First-principles data

Crystal  Space group  Method  Average net Bader charge per La atom [e]  Average net Bader charge per Ru atom [e]  Average net Bader charge per Pd atom [e]  Average net Bader charge per Br atom [e]
monoclinic PdRu2La6Br3  #12  r2SCAN+rVV10  1.33  -1.88  -1.66  -0.85